{"formula": "monoclinic Sr3Li4Si2N6", "sg": "C2/m, no. 12", "xc": "HSE06", "computed E_gap [eV]": 3.21}